Simulation summary

## K2Na2OBr2 [I4/mmm]
LDA results
remark: doubtful: the cell and its end members may not have kept one structure
mixing enthalpy with respect to I4/mmm K4OBr2 and I4/mmm Na4OBr2: 70.01 meV per atom